First-principles data

Compound  Symmetry  Case  Functional  Result
CaPtGa  P-6m2  neutral B interstitial, 36-atom cell  optPBE-vdW  density of states within about 0.4 eV of the Fermi level 0.544 states/eV per atom
AgAlCd2Se4  I-42m, #121  -  DFT (r2SCAN)  mean electron effective mass 0.13 m_e